ZrTi5N8 (Cmmm) by DFT-r2SCAN -> density 4.879 g/cm3, mean distance to the closest neighbouring atom 2.066 Å, cell length a 5.943 Å, b 8.519 Å, unit-cell parameter c 5.952 Å, average distance from the N site to its first coordination shell 2.105 Å
Ir₂Si (Fm3̄m) by DFT-r2SCAN -> D(E) averaged from about 0.2 eV below to about 0.2 eV above E_F 0.799 states/eV per atom, Fermi-surface average of v_F 6.686 10⁵ m/s, Voigt–Reuss–Hill shear modulus 71.06 GPa, VRH Young's modulus 196.4 GPa, Poisson's ratio (Voigt–Reuss–Hill average) 0.382, isotropic aggregate V_P 4.904 km s⁻¹